We ran ωB97M-V//ωB97X-D3(BJ) on the gas-phase dissociative ionization e⁻ + MoMeCl → MoMe⁺ + Cl + 2 e⁻ (remark: not checked against measurements) and found that its thermochemical onset at 0 K is 11.26 eV. When the reaction O-H* + Hf(NMe2)4 → O-Hf(NMe2)3* + HNMe2 (Hf(NMe2)4 = tetrakis(dimethylamido)hafnium) at a full inhibitor layer of methanesulfonic acid (bound by MeSO3H + OH* → CH3SO3* + H2O; 4.2 per nm²) on amorphous HfO2 with 6.7 OH/nm² (supercell area 1.19 nm², p_gas = 10 Pa) is calculated with transition-state theory on r2SCAN+rVV10 (remark: not checked against measurements; a surface atom is drawn up, over an unknown barrier; from a constrained structure, not a true saddle; one patch of a glass that a learned potential made; other bonds change too; the top may be a constrained point on the way into the layer; with estimated vibrations), the decadic logarithm of the reverse reaction rate constant, k in s⁻¹, at 250 °C is -2.7. We ran ωB97M-V//ωB97X-D3(BJ) on the gas-phase dissociative ionization e⁻ + MoCl3(OiPr) → MoCl2(OiPr) + Cl⁺ + 2 e⁻ (remark: not checked against measurements) and found that its thermochemical onset at 0 K is 16.33 eV. We ran r2SCAN+rVV10 on the reaction Si-N + HF → Si-F + H-N of one molecule with one Si-N bond in a-SiCN:H (39 at.% H, Si36N22C28H54) (min. found across such bonds) (remark: barely checked against measurements; the glass is a bond-switching model; probably about 0.2 eV too low, to judge by coupled cluster on molecules; the molecule may have easier ways to react) and found that its relative TS energy ΔE_TS (w.r.t. the gas-phase reactant and guest-free glass) is -0.36 eV. We ran ωB97M-V/SMD//B3LYP-D4 on the second intermediate in the aqueous cleavage of the Ge-O bond of GeF3-OSiH3 (a cluster model of SiGe's oxide) by H2O2 (keeping its O-O bond) (3 further explicit waters, etchant at 1 mol/L, associative path; at this point: adduct) and found that its Wiberg bond order between the central Ge and the leaving O is 0.62, its IAO charge on the central Ge atom is 1.81 e and its leaving-oxygen IAO charge is -0.98 e. When the reaction pyridine → C5H4N* + H* (by C-H scission, with the H going to the surface's N) on pristine TiN(100) (surface cell area 1.16 nm²) is calculated with RPBE//r2SCAN+rVV10 (remark: not checked against measurements; its electronic state is in doubt), the adsorbed-product state energy with respect to the isolated reactants is 0.97 eV. We ran HSE06 ΔSCF on r2SCAN geometries on an oxygen-site vacancy complexed with an oxygen-site vacancy in sinoite (Si2N2O) (charge 0, atom: Si with 3 N at 1.75 to 1.76 Å, 1.4 Å from the defect) (remark: such values missed their lab check; the frozen core may make Si's shifts 10 to 20% too large) and found that its E_B(Si 2p) − E_B(Si 2p, perfect crystal) is -0.48 eV. When the gas-phase dissociative ionization e⁻ + MgCl(NMe2) → MgCl⁺ + NMe2 + 2 e⁻ is calculated with B2GP-PLYP-D3(BJ)//ωB97X-D3(BJ) (remark: not checked against measurements), the thermochemical onset at 0 K is 10.58 eV.